Simulation summary

hydroxylated monoclinic ZrO2(-111) surface bearing 4.5 bridging OH per nm², reaction O-H* + Zr(MeCp)2Me(OMe) → O-Zr(MeCp)2(OMe)* + CH4 (first ligand exchange), simulation box cross-sectional area: 1.33 nm2 / transition-state theory on r2SCAN+rVV10 (remark: this method missed its lab check on barriers) / decadic logarithm of the unimolecular rate constant (s⁻¹) for reaction of the adsorbed complex at 100 °C 6.6 / decadic logarithm of the unimolecular rate constant (s⁻¹) for reaction of the adsorbed complex at 200 °C 8.0 / decadic logarithm of the unimolecular rate constant (s⁻¹) for reaction of the adsorbed complex at 300 °C 8.9 / decadic logarithm of the unimolecular rate constant (s⁻¹) for reaction of the adsorbed complex at 400 °C 9.5
gaseous Ti(tBu)(OMe)3⁺, doublet, cation of: (tert-butyl)trimethoxotitanium / ωB97X-D3(BJ) / Hirshfeld atomic charge of Ti 0.66 e / net charge on the tert-butyl ligand from Hirshfeld population analysis 0.48 e / charge on each OCH3 ligand (Hirshfeld) -0.05 e / Hirshfeld spin population on the Ti atom 0.22 / Hirshfeld spin population on the t-Bu group 0.78 / net Hirshfeld spin per methoxy fragment 0
reaction Mo((CH3)3CN)2(N(CH3)2)2* → Mo((CH3)3CN)2(N(CH3)2)* + N(CH3)2* on Mo(110) precovered with 5.7 CH3 per nm², slab area 1.75 × 10⁻¹⁴ cm² per cell / rev-vdW-DF2 (remark: the saddle has no imaginary mode on a rigid slab; getting through the layer probably has a higher barrier) / r(Mo···N) of the scissile bond in the transition structure 3.44 angstrom / q_ads(TS), net Bader charge -1.41 e / zero-point energy contribution to the forward activation barrier 0.07 eV
GaSb in F-43m, no. 216, Si_Ga substitutional defect at a 30° Shockley partial with Sb core, Burgers vector 1/6⟨112⟩, line along ⟨110⟩, glide plane (111), core structure: glide set, with its core atoms paired along the line, one defect per 17.3 Å of line / HSE06 on r2SCAN geometries (remark: the same calculation in r2SCAN missed its lab check in Si; includes the potential of a charged line, which depends on the cell; an electronic state is unsure) / E_b to the dislocation (q = +1, E_b > 0 attractive) 0.06 eV